Q: What does optB86b-vdW give for neutral W_Ti in TiWB2 (Amm2) (28-site supercell, all Δμ = 0 relative to the elemental phases) (remark: doubtful: it includes the strain energy of another functional's geometry)?
A: The formation energy is 1.4 eV.

Task: estimate the MACE-MPA-0 (machine-learned potential) result for a neutral Y vacancy in YZrSb (I4/mmm) (30-atom cell, from the pure elements).
Answer: formation energy 2.3 eV

Task: estimate the MACE-MPA-0 (machine-learned potential) result for neutral Vac_S (next to 2 Mo and 1 Ta) in ZrTa2MoS8 (Pmm2) (24-site supercell, all Δμ = 0 relative to the elemental phases) (remark: doubtful: it includes the strain energy of another functional's geometry).
Answer: formation energy 2.5 eV

Task: estimate the PBEsol result for a neutral Ta-on-Mo antisite (next to 4 Mo and 4 Ta) in Ta5Mo3 (Pmm2) (32-atom cell, Mo-rich).
Answer: formation energy 0.4 eV

Task: estimate the r2SCAN result for neutral Va_Nb in NbVRu2 (P4/mmm) (32-site supercell, all Δμ = 0 relative to the elemental phases).
Answer: formation energy 2.5 eV

Q: What does r2SCAN give for a neutral Ti-on-Hf antisite in HfZrTi3N5 (R3m) (40-atom cell, from the pure elements)?
A: The formation energy is -0.2 eV.

Task: estimate the r2SCAN+D3(BJ)-ATM result for neutral Vac_O (next to 1 Ca and 3 In) in CaIn5O8 (F-43m) (56-site supercell, all Δμ = 0 relative to the elemental phases) (remark: doubtful).
Answer: formation energy 4.8 eV

Task: estimate the PET-MAD-S 1.6 (machine-learned potential) result for neutral Vac_Zr (next to 3 C and 3 N) in Hf3Zr3C4N2 (P-3m1) (36-site supercell, all Δμ = 0 relative to the elemental phases).
Answer: formation energy 6.2 eV

Q: What does AM05 give for a neutral Sr interstitial in SrMgIrO6 (P312) (27-atom cell, from the pure elements) (remark: doubtful: it includes the strain energy of another functional's geometry)?
A: The formation energy is -5.0 eV.

Task: estimate the r2SCAN result for neutral S_Pt (next to 1 S and 5 Se) in a sheet of Pt2SSe3 (24-site supercell, all Δμ = 0 relative to the elemental phases).
Answer: formation energy 2.6 eV

Q: What does PBEsol give for neutral Mg_Zn in Mg6ZnAl (P3m1) (72-site supercell, all Δμ = 0 relative to the elemental phases)?
A: The formation energy is 0.2 eV.

Task: estimate the MACE-MPA-0 (machine-learned potential) result for neutral I_i in CsLiI2 (P4/nmm) (64-site supercell, all Δμ = 0 relative to the elemental phases).
Answer: formation energy -0.1 eV

Q: What does PBEsol give for neutral Vac_Se (site 1 of 2) in Zn8S5Se2Te (P3m1) (48-site supercell, all Δμ = 0 relative to the elemental phases)?
A: The formation energy is 3.4 eV.

Q: What does SevenNet-l3i5 (machine-learned potential) give for neutral Vac_Zr in ZrCuSi2 (P4/nmm) (32-site supercell, all Δμ = 0 relative to the elemental phases)?
A: The formation energy is 4.0 eV.

Task: estimate the r2SCAN result for a neutral Rh-on-Co antisite (next to 8 Co and 4 Ni) in RhCo2Ni (P4mm) (32-atom cell, from the pure elements).
Answer: formation energy 0.0 eV

Task: estimate the r2SCAN result for neutral vanadium on the Fe site in VCrFeSi (F-43m) (32-site supercell, all Δμ = 0 relative to the elemental phases) (remark: doubtful).
Answer: formation energy 0.0 eV

Task: estimate the SOGGA result for a neutral Te-on-Ti antisite in Ti3Te (Pm-3n) (32-atom cell, Ti-rich) (remark: doubtful: it includes the strain energy of another functional's geometry).
Answer: formation energy 1.9 eV

Task: estimate the PBEsol+D3 result for a neutral N vacancy (site 6 of 8) in In3Ga5N8 (Pm) (32-atom cell, from the pure elements) (remark: doubtful: it includes the strain energy of another functional's geometry).
Answer: formation energy 2.9 eV

Task: estimate the r2SCAN+rVV10 result for neutral Vac_Fe in Nb6FeRh (Pm-3) (32-site supercell, all Δμ = 0 relative to the elemental phases).
Answer: formation energy 2.9 eV

Q: What does HSE06 give for a neutral Zn-on-Te antisite in Zn4Se3Te (Amm2) (32-atom cell, from the pure elements) (remark: doubtful: it includes the strain energy of another functional's geometry)?
A: The formation energy is 4.2 eV.

Q: What does HSE06 give for neutral Au_Sc (8-fold site) in Sc3Pt2Au (P4/mmm) (24-site supercell, all Δμ = 0 relative to the elemental phases) (remark: doubtful: it includes the strain energy of another functional's geometry)?
A: The formation energy is 1.5 eV.

Q: What does mBEEF give for neutral Vac_Ag in AgSn2GeAs4 (I-42m) (32-site supercell, all Δμ = 0 relative to the elemental phases) (remark: doubtful: it includes the strain energy of another functional's geometry)?
A: The formation energy is 0.0 eV.

Task: estimate the PET-OMat-S (machine-learned potential) result for neutral P_i in CsNbP2O8 (C2/m) (36-site supercell, all Δμ = 0 relative to the elemental phases).
Answer: formation energy 2.4 eV

Task: estimate the PET-OMat-S (machine-learned potential) result for neutral H_i in Ga2Al5P4As3 (P1) (28-site supercell, all Δμ = 0 relative to the elemental phases).
Answer: formation energy 1.2 eV

Task: estimate the PBEsol result for neutral Vac_N (next to 2 Ga and 2 In) in In2GaN3 (C222_1) (24-site supercell, all Δμ = 0 relative to the elemental phases).
Answer: formation energy 2.0 eV

Q: What does HSE06 give for a neutral Zn vacancy (site 1 of 2) in Cs2Zn3S4 (Ibam) (36-atom cell, from the pure elements) (remark: doubtful: it includes the strain energy of another functional's geometry)?
A: The formation energy is 4.9 eV.

Task: estimate the HSE06 result for neutral Vac_Ca (14-fold site) in Ca5Zn2Sb (Fmmm) (32-site supercell, all Δμ = 0 relative to the elemental phases) (remark: doubtful: it includes the strain energy of another functional's geometry).
Answer: formation energy 0.7 eV

Q: What does HSE06 give for neutral Al_i in Ir2Al3 (P-3m1) (Al-rich limit, 45-atom supercell) (remark: doubtful: it includes the strain energy of another functional's geometry)?
A: The formation energy is -1.3 eV.

Q: What does PET-OMat-S (machine-learned potential) give for neutral Ir_W (site 1 of 3) in W4IrCuAl10 (P4/mmm) (32-site supercell, all Δμ = 0 relative to the elemental phases)?
A: The formation energy is -1.3 eV.

Task: estimate the PET-MAD-S 1.6 (machine-learned potential) result for a neutral Te-on-Hg antisite (site 5 of 5) in CdHg5STe5 (Cm) (36-atom cell, from the pure elements).
Answer: formation energy 1.8 eV

Task: estimate the r2SCAN+SOC result for neutral Va_V in VPd9Zn2 (P4/mmm) (48-site supercell, all Δμ = 0 relative to the elemental phases) (remark: doubtful: it includes the strain energy of another functional's geometry).
Answer: formation energy 2.4 eV

Q: What does SOGGA11 give for neutral Va_Ga in MgV2Ga4 (I4/mmm) (28-site supercell, all Δμ = 0 relative to the elemental phases) (remark: doubtful: it includes the strain energy of another functional's geometry)?
A: The formation energy is 1.0 eV.